{"formula": "wurtzite AlN", "sg": "P6_3mc, #186", "case": "Ga_Al-Y_Al associate, charge 0, atom: Y with 5 N at 2.16 to 2.92 Å, part of the defect", "xc": "PBEsol ΔSCF on r2SCAN geometries", "remark": "such values missed their lab check, which had only other elements", "Y 3d BE shift referenced to the yttrium-on-aluminum defect with charge 0 [eV]": -0.04}
{"formula": "O vacancy in amorphous In2O3 (in cells of 150 atoms)", "case": "mean over sites, Fermi level at the conduction band minimum, against ½O2", "xc": "HISS", "remark": "a learned potential made the glass; not checked against measurements; some of its traps are shallow in r2SCAN, and may ionise in a larger cell", "energy required to form the defect in charge state 0 [eV]": 3.57}
{"formula": "dissociation of adsorbed Al(CH3)3F into adsorbed Al(CH3)2F and CH3 on the Al-terminated (110) surface of D0₂₃ ZrAl3", "xc": "rev-vdW-DF2", "remark": "this method missed its lab check; no saddle was found on the path", "proposed-path barrier height above the adsorbed initial state [eV]": 0.24}
{"formula": "the product complex of the gas-phase protolysis Rh(EtCp)(CO)2 + CH3CH2OH → Rh(CH3CH2O)(CO)2 + EtCpH", "case": "singlet; EtCpH: 1-ethylcyclopentadiene", "xc": "ωB97X-D3(BJ)", "hydrogen–carbon distance for the bond that the reaction forms [Å]": 1.10, "Mayer bond order of the H–C bond formed in the reaction": 0.89}
{"formula": "amorphous Ga-Zn-O with Ga:Zn = 2:1", "case": "Zn atom (bonded to 5 O; to 6 O without the defect; 2.34 Å from the defect) at an O vacancy (charge 0; the missing O was bonded to 2 Ga and 1 Zn; nearest metals Ga at 1.5 Å, Ga at 1.5 Å, Zn at 2.3 Å, Ga at 2.9 Å and Ga at 3.3 Å)", "xc": "LAK on r2SCAN geometries", "remark": "such values missed their lab check; a learned potential made the glass", "⁶⁷Zn NQCC (C_Q) [MHz]": 15.2}
{"formula": "amorphous Al2O3 with a surface OH density of 7.2 nm⁻²", "case": "N atom (bonded to 2 C and Hf; one of 3 alike) of intact adsorbed Hf(NEtMe)4, coverage 0.45 per nm²", "xc": "HSE06 ΔSCF on r2SCAN+rVV10 geometries", "remark": "its lab check passed, but had no case like this; one small patch, and a learned potential made the glass; the surface is metastable, as it has a lower form; at best metastable, as a reacted form is lower", "N 1s BE (vs. E_vac of the adsorbate-free surface, one-point calibration to experiment) [eV]": 402.92}
{"formula": "α-cristobalite SiO2(101) with 4.9 single silanols per nm²", "case": "band of the Mo-Cl stretch of Cl bonded to Mo (one mode per cell) at the reacting site after the step O-MoCl4* + AlMe3 → O-MoMeCl3* + AlMe2Cl (earlier: MoCl5 binds at O-H and loses Cl as HCl), 1.6 nm² cell", "xc": "rev-vdW-DF2", "remark": "the product may have lower forms", "⟨d⟩ of the stretching bonds [Å]": 2.272}
{"formula": "wurtzite GaN", "sg": "P63mc", "case": "F on N's site next to Fe on Ga's site, charge +1, spin 2, about Cs symmetry, nucleus: Fe with 3 N at 1.94 to 1.95 Å, part of the defect and with the most spin", "xc": "DD-PBE0 on HSE06 geometries", "remark": "transition-metal guests' couplings missed their lab check; the orbital term is left out, and may be large", "⁵⁷Fe Fermi contact coupling [MHz]": -16.1, "axial component T of the ⁵⁷Fe hyperfine tensor (A∥ = a_iso + 2T) [MHz]": -4.92}